{"compound": "Y4PtAl3", "space_group": "Pmm2", "system": "neutral Vac(Pt) center, 32-atom cell, from the pure elements", "method": "GGA-PBEsol", "defect formation energy [eV]": 3.31}
{"compound": "La5Zn2Te", "space_group": "I4/mcm", "system": "neutral Vac(Zn) center, 32-atom cell, from the pure elements", "method": "HSE", "remark": "doubtful: it includes the strain energy of another functional's geometry", "defect formation energy [eV]": 1.29}
{"compound": "Au5Ag6Ga", "space_group": "C2/m", "system": "neutral Ag(Au) center (next to 6 Ag, 4 Au and 2 Ga), 36-atom cell, from the pure elements", "method": "PET-MAD-S 1.6 (machine-learned potential)", "defect formation energy [eV]": 0.04}
{"compound": "MgRh2PtB", "space_group": "P4/mmm", "system": "neutral Vac(B) center, 30-atom cell, from the pure elements", "method": "PET-MAD-S 1.6 (machine-learned potential)", "defect formation energy [eV]": 0.40}
{"compound": "LaCu6Si2", "space_group": "P4/mmm", "system": "neutral Cu vacancy (8-fold site), 36-atom cell, from the pure elements", "method": "r²SCAN", "defect formation energy [eV]": 0.77}
{"compound": "SrTaIr", "space_group": "P4/nmm", "system": "neutral Vac(Ta) center, 24-atom cell, from the pure elements", "method": "PET-OMat-S (machine-learned potential)", "defect formation energy [eV]": 2.15}
{"compound": "AgCu4In", "space_group": "F-43m", "system": "neutral Vac(In) center, 24-atom cell, from the pure elements", "method": "r²SCAN", "defect formation energy [eV]": 1.75}
{"compound": "Ta3Mn", "space_group": "Pm-3n", "system": "neutral Mn vacancy, 32-atom cell, Mn-rich", "method": "HSE", "remark": "doubtful: it includes the strain energy of another functional's geometry", "defect formation energy [eV]": 1.05}
{"compound": "Hf6PtTe2", "space_group": "P31m", "system": "neutral Te(Hf) center (11-fold site), 27-atom cell, from the pure elements", "method": "GGA-PBEsol", "defect formation energy [eV]": 0.94}
{"compound": "Hf3TaSe8", "space_group": "P-3m1", "system": "neutral Ta(i) center, 36-atom cell, from the pure elements", "method": "SOGGA11", "remark": "doubtful: it includes the strain energy of another functional's geometry", "defect formation energy [eV]": 0.19}
{"compound": "BaMg5Ga2", "space_group": "Immm", "system": "neutral Mg vacancy (9-fold site), 32-atom cell, from the pure elements", "method": "r²SCAN", "remark": "doubtful", "defect formation energy [eV]": 1.34}
{"compound": "ordered Cd0.6Zn0.4Se0.8Te0.2", "space_group": "Imm2", "system": "neutral Te(Cd) center (next to 2 Se and 2 Te), 30-atom cell, from the pure elements", "method": "PET-OMat-S (machine-learned potential)", "defect formation energy [eV]": 2.16}